Simulation summary

DFT-r2SCAN run on orthorhombic MnCr2S4 (Imma) finished: magnetization M = 0.71 μB per atom; vs lab value: MnCr2S4 (spinel, Fd-3m): saturation moment per atom = 0.171 μB (canted Yafet-Kittel spin structure)